DFT (PBE) gives O₈P₂Zn₃ (C2/c) an electron effective mass of 0.44 m_e.

DFT (PBEsol) predicts that AgH₂NaO₂ (Pma2) (+2.4% biaxial (010) strain at constant perpendicular cell length) has an electron effective mass of 0.68 m_e.

DFT (PBEsol) predicts that the potassium cobalt oxide KCoO₂ (Cmme) (-2% isotropic strain within the (110) plane) (remark: doubtful) has an electron effective mass of 3.50 m_e.

r2SCAN meta-GGA gives the sodium mercury iodide Na₂HgI₄ (I4̄) an electron effective mass of 0.55 m_e.

DFT (PBE) predicts that the indium aluminum nitride InAlN₂ (Pna2₁) (under uniaxial strain of +2% in the [010] direction) has an electron effective mass of 0.18 m_e.

DFT (PBE) gives antifluorite lithium sulfide (Fm3̄m) an electron effective mass of 0.41 m_e.

PBE+D3(BJ) predicts that Ga₂SSe (P6₃mc) (+2% [11̄00] uniaxial strain, lateral dimensions fixed) has an electron effective mass of 0.15 m_e.

DFT-LDA predicts that Al₂AsGaP₂ (P3m1) (+1.5% isotropic strain within the (101̄0) plane) has an electron effective mass of 0.36 m_e.

mBJ gives the aluminum bismuth oxide AlBiO₄ (P3₂21) (same cell size and shape as AlSbO₄) an electron effective mass of 0.81 m_e.

revPBE gives InGaAl2N4 (P3m1) an electron effective mass of 0.18 m_e.

GLLB-SC predicts that Ge₃O₈Zr (C222) (+1% isotropic strain within the (001) plane) has an electron effective mass of 0.41 m_e.

rSCAN predicts that the potassium magnesium antimonide KMgSb (P4/nmm) (-4.5% isotropic strain within the (001) plane) has an electron effective mass of 0.18 m_e.